First-principles data

Calculations on L12 Cu3Pd (space group Pm-3m) with MEAM (force field) yield a mixing energy relative to Pd and Cu in the Fm-3m structure of -143.1 meV per atom.